Simulation summary

Task: estimate the rev-vdW-DF2 result for SnCl4 adsorbed on clean cubic TaN(100) (distorted) (molecular adsorbate, areal density 0.65 nm⁻²) (remark: partly dissociated, with a bond stretched by over 18%; the thin slab distorts; the surface is metastable, as it has a lower form; at best metastable, as a reacted form is lower in r2SCAN+rVV10).
Answer: shortest adsorbate–surface Cl–Ta distance 2.50 Å